Q: What does r2SCAN+rVV10 give for Cl-substituted a-InGaZnO₄ (initially bare, 1.7 O nm⁻² replaced, 2 Cl for each) (1.16 nm² surface cell) (remark: one patch of a glass that a learned potential made)?
A: The Q_Bader (mean, before modification) of surface Zn that ends up bonded to 1 added Cl is 1.29 e, the final-state mean Bader charge of surface zinc bonded to 1 added Cl is 1.29 e, the average backbond length to O before the modification for surface Zn bound to 1 of the added Cl (intact backbonds only) is 1.950 Å and the average backbond length to O after the modification for surface Zn bound to 1 of the added Cl (intact backbonds only) is 1.947 Å.

Q: What does r2SCAN+rVV10 give for AlN(10-10), with one NH2 on each top Al and one H on each top N, after adsorbing 8.6 HF per nm² (0.93 nm² surface cell) (remark: a rebuilt layer, which a real surface needn't reach)?
A: The Q_Bader (mean, before modification) of surface N that ends up bonded to 1 added H is -2.50 e, the final-state mean Bader charge of surface nitrogen bonded to 1 added H is -2.09 e, the average backbond length to Al before the modification for surface N bound to 1 of the added H (intact backbonds only) is 1.886 Å and the average backbond length to Al after the modification for surface N bound to 1 of the added H (intact backbonds only) is 1.884 Å.

Task: estimate the r2SCAN+rVV10 result for β-Si₃N₄(0001) with 6.0 OH per nm² and 6.0 NH per nm², after exchanging 0.7 OH per nm² for Cl (1.50 nm² surface cell) (remark: the starting surface has a lower form).
Answer: Q_Bader (mean, before modification) of surface Si that ends up bonded to 1 added Cl 3.25 e, final-state mean Bader charge of surface silicon bonded to 1 added Cl 3.18 e, average backbond length to N before the modification for surface Si bound to 1 of the added Cl (intact backbonds only) 1.724 Å and average backbond length to N after the modification for surface Si bound to 1 of the added Cl (intact backbonds only) 1.714 Å

Task: estimate the r2SCAN+rVV10 result for initially bare α-quartz SiO2(0001), closed by siloxane bridges, after replacing 2.8 O per nm² by 2 F each (1.44 nm² cell) (remark: a rebuilt layer, which a real surface needn't reach).
Answer: Q_Bader (mean, before modification) of surface Si that ends up bonded to 1 added F 3.35 e, final-state mean Bader charge of surface silicon bonded to 1 added F 3.37 e, average backbond length to O before the modification for surface Si bound to 1 of the added F (intact backbonds only) 1.610 Å and average backbond length to O after the modification for surface Si bound to 1 of the added F (intact backbonds only) 1.608 Å

Task: estimate the r2SCAN+rVV10 result for an otherwise bare NiSi(010) slab (Pnma, with b the smallest lattice parameter) carrying 10.6 F adatoms per nm² (1.13 nm² surface cell) (remark: a rebuilt layer, which a real surface needn't reach; the starting surface has a lower form).
Answer: mean Bader charge of lifted surface Si bonded to 3 F from the added atoms, before modification 0.28 e, ⟨q_Bader⟩ after modification, lifted surface Si bonded to 3 added F 2.52 e, average pre-modification Si–Ni bond distance over the unbroken backbonds of lifted surface Si coordinated to 3 added F 2.343 Å and average length of the remaining back bonds to Ni on the modified surface, for lifted surface Si binding 3 added F 2.221 Å

Q: What does r2SCAN+rVV10 give for monolayer MoS₂ with 8.6 × 10¹⁴ cm⁻² of adsorbed oxygen (1.40 nm² surface cell) (remark: a rebuilt layer, which a real surface needn't reach)?
A: The mean Bader charge of lifted surface S bonded to 2 O from the added atoms, before modification is -0.66 e and the ⟨q_Bader⟩ after modification, lifted surface S bonded to 2 added O is 2.42 e.

Q: What does r2SCAN+rVV10 give for structurally rearranged fluorine-bearing amorphous Al₂O₃ that has adsorbed 0.9 HF molecules per square nanometer (1.11 nm² surface cell) (remark: a rebuilt layer, which a real surface needn't reach; one patch of a glass that a learned potential made)?
A: The Q_Bader (mean, before modification) of surface O that ends up bonded to 1 added H is -1.71 e, the final-state mean Bader charge of surface oxygen bonded to 1 added H is -1.52 e, the average backbond length to Al before the modification for surface O bound to 1 of the added H (intact backbonds only) is 1.833 Å and the average backbond length to Al after the modification for surface O bound to 1 of the added H (intact backbonds only) is 1.829 Å.

Q: What does r2SCAN+rVV10 give for Si₀.₅Ge₀.₅(100)-(2×1) with one H per dimer atom, after substituting Cl for 6.5 H per nm² (1.23 nm² surface cell) (remark: one random arrangement of the alloy)?
A: The Q_Bader (mean, before modification) of surface Si that ends up bonded to 1 added Cl is 0.86 e, the final-state mean Bader charge of surface silicon bonded to 1 added Cl is 0.94 e, the pre-modification mean length of intact back-bonds to Ge and Si at surface Si sites that receive 1 added Cl is 2.398 Å and the post-modification mean length of intact back-bonds to Ge and Si at surface Si sites with 1 added Cl is 2.402 Å.

Q: What does r2SCAN+rVV10 give for initially bare GaN(10-10) after substitution of 3.0 N per nm², each by 3 Cl (0.99 nm² surface cell) (remark: a rebuilt layer, which a real surface needn't reach)?
A: The Q_Bader (mean, before modification) of surface Ga that ends up bonded to 1 added Cl is 1.62 e, the final-state mean Bader charge of surface gallium bonded to 1 added Cl is 1.66 e, the average backbond length to N before the modification for surface Ga bound to 1 of the added Cl (intact backbonds only) is 1.909 Å and the average backbond length to N after the modification for surface Ga bound to 1 of the added Cl (intact backbonds only) is 1.907 Å.

Q: What does r2SCAN+rVV10 give for a reconstructed, F-bearing fluorinated wurtzite ZnO(10-10) surface with 1.5 HF/nm² adsorbed (1.34 nm² surface cell) (remark: a rebuilt layer, which a real surface needn't reach)?
A: The Q_Bader (mean, before modification) of surface O that ends up bonded to 1 added H is -1.25 e, the final-state mean Bader charge of surface oxygen bonded to 1 added H is -1.23 e, the average backbond length to Zn before the modification for surface O bound to 1 of the added H (intact backbonds only) is 1.911 Å and the average backbond length to Zn after the modification for surface O bound to 1 of the added H (intact backbonds only) is 2.027 Å.

Q: What does r2SCAN+rVV10 give for initially bare amorphous HfO2, after adsorbing 5.0 HBr per nm² (1.20 nm² cell) (remark: a rebuilt layer, which a real surface needn't reach; one patch of a glass that a learned potential made)?
A: The mean Bader charge of lifted surface O bonded to 1 H from the added atoms, before modification is -1.32 e, the ⟨q_Bader⟩ after modification, lifted surface O bonded to 1 added H is -1.30 e, the average pre-modification O–Hf bond distance over the unbroken backbonds of lifted surface O coordinated to 1 added H is 2.060 Å and the average length of the remaining back bonds to Hf on the modified surface, for lifted surface O binding 1 added H is 2.134 Å.

Q: What does r2SCAN+rVV10 give for a rearranged form of bare β-Ga2O3(010), after adsorbing 10.2 HCl per nm² (1.37 nm² cell) (remark: a rebuilt layer, which a real surface needn't reach)?
A: The Q_Bader (mean, before modification) of surface O that ends up bonded to 1 added H is -1.29 e, the final-state mean Bader charge of surface oxygen bonded to 1 added H is -1.29 e, the average backbond length to Ga before the modification for surface O bound to 1 of the added H (intact backbonds only) is 1.900 Å and the average backbond length to Ga after the modification for surface O bound to 1 of the added H (intact backbonds only) is 1.904 Å.

Q: What does r2SCAN+rVV10 give for the fluorinated rutile SnO₂(110) surface (4.7 terminal and 4.7 bridging F per nm²) after adsorption of 6.2 HF per nm² (1.29 nm² surface cell) (remark: a rebuilt layer, which a real surface needn't reach; sensitive to the slab's thickness)?
A: The mean Bader charge of lifted surface O bonded to 3 H from the added atoms, before modification is -1.30 e and the ⟨q_Bader⟩ after modification, lifted surface O bonded to 3 added H is -1.22 e.

Q: What does r2SCAN+rVV10 give for a rearranged form of bare C54-TiSi2(001), after adsorbing 5.1 Cl per nm² (1.57 nm² surface cell) (remark: a rebuilt layer, which a real surface needn't reach)?
A: The Q_Bader (mean, before modification) of surface Ti that ends up bonded to 1 added Cl is 1.25 e, the final-state mean Bader charge of surface titanium bonded to 1 added Cl is 1.44 e, the pre-modification mean length of intact back-bonds to Si and Ti at surface Ti sites that receive 1 added Cl is 2.634 Å and the post-modification mean length of intact back-bonds to Si and Ti at surface Ti sites with 1 added Cl is 2.761 Å.

Q: What does r2SCAN+rVV10 give for the Al(110) surface carrying 8.9 adsorbed oxygen atoms per nm², with no termination before adsorption (0.90 nm² surface cell) (remark: a rebuilt layer, which a real surface needn't reach)?
A: The mean Bader charge of lifted surface Al bonded to 4 O from the added atoms, before modification is 0.00 e, the ⟨q_Bader⟩ after modification, lifted surface Al bonded to 4 added O is 2.54 e, the mean interatomic distance r(Al–Al) in the intact back bonds before the surface is modified, for a lifted surface Al that goes on to bind 4 added O is 2.783 Å and the post-modification mean bond distance of intact back bonds to Al for lifted surface Al coordinated by 4 added O is 2.781 Å.

Task: estimate the r2SCAN+rVV10 result for the clean GaAs(110) surface after uptake of 17.7 Cl atoms/nm² (1.35 nm² surface cell) (remark: a rebuilt layer, which a real surface needn't reach).
Answer: Q_Bader (mean, before modification) of surface Ga that ends up bonded to 1 added Cl 0.73 e, final-state mean Bader charge of surface gallium bonded to 1 added Cl 0.90 e, average backbond length to As before the modification for surface Ga bound to 1 of the added Cl (intact backbonds only) 2.460 Å and average backbond length to As after the modification for surface Ga bound to 1 of the added Cl (intact backbonds only) 2.452 Å

Task: estimate the r2SCAN+rVV10 result for initially bare Cu(111), after adsorbing 4.6 F per nm² (0.66 nm² cell).
Answer: Q_Bader (mean, before modification) of surface Cu that ends up bonded to 1 added F -0.03 e, final-state mean Bader charge of surface copper bonded to 1 added F 0.20 e, ⟨d(Cu–Cu)⟩ of the intact back bonds before modification for surface Cu bonded to 1 of the added F atoms 2.513 Å and post-modification average Cu–Cu back-bond distance (unbroken bonds) at surface Cu sites with 1 added F 2.519 Å

Q: What does r2SCAN+rVV10 give for the Mo(110) surface carrying 28.6 adsorbed fluorine atoms per nm², with no termination before adsorption (0.84 nm² surface cell) (remark: a rebuilt layer, which a real surface needn't reach)?
A: The Q_Bader (mean, before modification) of surface Mo that ends up bonded to 3 added F is -0.07 e, the final-state mean Bader charge of surface molybdenum bonded to 3 added F is 0.69 e, the ⟨d(Mo–Mo)⟩ of the intact back bonds before modification for surface Mo bonded to 3 of the added F atoms is 2.693 Å and the post-modification average Mo–Mo back-bond distance (unbroken bonds) at surface Mo sites with 3 added F is 2.709 Å.

Task: estimate the r2SCAN+rVV10 result for 4H-SiC(0001), with one H on each top Si atom, after adsorbing 6.1 HCl per nm² (0.98 nm² surface cell) (remark: a rebuilt layer, which a real surface needn't reach; on the hexagonally stacked one of this polytype's two terraces).
Answer: Q_Bader (mean, before modification) of surface Si that ends up bonded to 1 added Cl 2.87 e, final-state mean Bader charge of surface silicon bonded to 1 added Cl 2.94 e, average backbond length to C before the modification for surface Si bound to 1 of the added Cl (intact backbonds only) 1.879 Å and average backbond length to C after the modification for surface Si bound to 1 of the added Cl (intact backbonds only) 1.859 Å

Task: estimate the r2SCAN+rVV10 result for initially bare Ir(111), after adsorbing 23.6 H per nm² (0.76 nm² cell).
Answer: Q_Bader (mean, before modification) of surface Ir that ends up bonded to 2 added H -0.07 e, final-state mean Bader charge of surface iridium bonded to 2 added H 0.09 e, ⟨d(Ir–Ir)⟩ of the intact back bonds before modification for surface Ir bonded to 2 of the added H atoms 2.699 Å and post-modification average Ir–Ir back-bond distance (unbroken bonds) at surface Ir sites with 2 added H 2.704 Å

Q: What does r2SCAN+rVV10 give for the Pt(110) surface carrying 2.3 adsorbed chlorine atoms per nm², with no termination before adsorption (0.87 nm² surface cell) (remark: its electronic state is in doubt; r2SCAN+rVV10's magnetism here may be an artefact)?
A: The Q_Bader (mean, before modification) of surface Pt that ends up bonded to 1 added Cl is -0.03 e, the final-state mean Bader charge of surface platinum bonded to 1 added Cl is 0.12 e, the ⟨d(Pt–Pt)⟩ of the intact back bonds before modification for surface Pt bonded to 1 of the added Cl atoms is 2.706 Å and the post-modification average Pt–Pt back-bond distance (unbroken bonds) at surface Pt sites with 1 added Cl is 2.730 Å.

Task: estimate the r2SCAN+rVV10 result for the surface obtained by adsorbing 10.1 HBr per nm² on the bare (111) face of bixbyite-structured In₂O₃ (1.78 nm² surface cell) (remark: a rebuilt layer, which a real surface needn't reach).
Answer: mean Bader charge of lifted surface In bonded to 4 Br from the added atoms, before modification 1.90 e, ⟨q_Bader⟩ after modification, lifted surface In bonded to 4 added Br 1.51 e, average pre-modification In–O bond distance over the unbroken backbonds of lifted surface In coordinated to 4 added Br 2.152 Å and average length of the remaining back bonds to O on the modified surface, for lifted surface In binding 4 added Br 2.279 Å

Q: What does r2SCAN+rVV10 give for Si(100)-p(2×2) + 3.4 HF/nm², adsorbed on the bare buckled-dimer surface (1.18 nm² surface cell)?
A: The Q_Bader (mean, before modification) of surface Si that ends up bonded to 1 added F is 0.32 e, the final-state mean Bader charge of surface silicon bonded to 1 added F is 0.83 e, the ⟨d(Si–Si)⟩ of the intact back bonds before modification for surface Si bonded to 1 of the added F atoms is 2.369 Å and the post-modification average Si–Si back-bond distance (unbroken bonds) at surface Si sites with 1 added F is 2.375 Å.

Task: estimate the r2SCAN+rVV10 result for initially bare rutile-phase TiO₂(110) with O replaced by Cl (2 Cl per O) at an areal density of 0.9 O nm⁻² (1.15 nm² surface cell) (remark: a rebuilt layer, which a real surface needn't reach; sensitive to the slab's thickness).
Answer: Q_Bader (mean, before modification) of surface Ti that ends up bonded to 1 added Cl 2.33 e, final-state mean Bader charge of surface titanium bonded to 1 added Cl 2.31 e, average backbond length to O before the modification for surface Ti bound to 1 of the added Cl (intact backbonds only) 1.991 Å and average backbond length to O after the modification for surface Ti bound to 1 of the added Cl (intact backbonds only) 1.954 Å